Calculated properties

half-Heusler BiCoZr (-2% axial strain in the [110] direction) was studied in AM05, where its mean atomic volume equals 19.1 Å3/atom. Within GGA-PBEsol, ZnCaGeS4 (space group I-4, tetragonal) is found to have a reciprocal of the direction-averaged inverse hole effective mass of 0.914 m_0, a G_Hill of 21.07 GPa, a polycrystalline Young's modulus (Hill) of 53.58 GPa, a second-order elastic constant C11 of 75.08 GPa and a second-order elastic constant C12 of 21.49 GPa. Within optB88-vdW, Sc3RhAl3Si2 (space group P-62m) is found to have a density of states within about 0.2 eV of the Fermi energy of 0.345 states/eV per atom. MoSi (space group Pm-3m) was studied in r²SCAN, where its density of states within about 0.2 eV of the Fermi energy equals 1.082 states/eV per atom and its mean magnitude of the group velocity on the Fermi surface equals 4.767 10⁵ m/s. ordered Hf0.75Ti0.25TaGe (space group I4mm, tetragonal) was studied in DFT-LDA, where its density of states within about 0.4 eV of the Fermi energy equals 0.454 states/eV per atom. Within GGA-PBEsol, PbSnTl2Br6 (space group R3, rhombohedral) is found to have a formation energy per atom of -0.93 eV atom⁻¹. Within rev-vdW-DF2, HgTa5 (space group P4/mmm, tetragonal) is found to have a lowest zone-center optical phonon frequency (negative if imaginary) of 39.20 cm-1. Rb2PbGeBr6 (space group R-3) (at 3 GPa) was studied in DD-PBE0, where its computed lowest direct band-gap energy E_dir equals 2.112 eV. beryllium selenide (space group P42/mnm, tetragonal) (+2% axial strain in the [001] direction) was studied in GGA-PBEsol, where its strain-induced change in total energy equals 2.677 meV/atom and its applied uniaxial stress (σ > 0 for tension) equals 2.500 GPa. Within r²SCAN, AuAlBa2 (space group Amm2, orthorhombic) is found to have a calculated density of 5.822 g/cm3, a mean nearest-neighbour distance of 2.983 Å, a cell parameter a of 4.655 Å, a unit cell dimension b of 5.355 Å, a c of 11.41 Å and an avg. NN distance at the Al site (2 neighbors) of 2.537 Å. AlCoMn (space group P4/nmm, tetragonal) was studied in r²SCAN, where its mean atomic volume equals 11.4 Å3/atom. YFrSe2 (space group R-3m, rhombohedral) was studied in PET-MAD-S 1.6+D3(BJ) (machine-learned potential), where its lowest zone-center optical phonon frequency (negative if imaginary) equals 39.34 cm-1. Within PET-OMat-S (machine-learned potential), Al4PAsSb2 (space group P-4m2) (remark: without LO-TO splitting) is found to have a top zone-centre optical mode of 384 cm-1. Cu3Zr (space group P63/mmc, hexagonal) was studied in r²SCAN, where its mean atomic volume equals 14.5 Å3/atom. Within r2SCAN+rVV10, ZrLaAs2 (space group R-3m, rhombohedral) is found to have a formation energy per atom of -1.57 eV atom⁻¹. Experimentally, SiSe2 (Ibam) has a density of 3.65 g/cm³. Within r2SCAN+D3(BJ), silicon diselenide (space group I-42d, tetragonal) is found to have a cell parameter a of 5.772 Å, a c of 9.177 Å, a calculated density of 4.042 g/cm3, a mean nearest-neighbour distance of 2.283 Å and a minimum nearest-neighbour distance for Si of 2.283 Å.